Computed values

CeNiPb [F-43m, no. 216], temperature: 300 by r2SCAN => lattice thermal conductivity along c at 300 K by the Boltzmann equation in r2SCAN 7.31 W/(m K)